Calculated properties

When ordered Sn0.125Ge0.75Si0.125 (P3m1, trigonal) is calculated with PBE, the lattice parameter a is 4.125 Å and the c-axis lattice parameter is 13.53 Å.
We ran MACE-MPA-0 (machine-learned potential) on N3 Nb1 Ta2(010) (Amm2, orthorhombic) (4.4 Å film) and found that its surface formation energy is 2.64 J/m2.
We ran PBEsol on a neutral lanthanum-on-indium antisite defect (La_{In}) (site 5 of 5) in Ga4 In5 La1 Lu2 (Pmm2, orthorhombic) (24-atom cell, from the pure elements) and found that its E_form is 0.72 eV.
We ran LDA on MgCr2Se4 (Fd-3m) (remark: doubtful: it includes the strain energy of another functional's geometry) and found that its ΔHf is -0.65 eV/atom.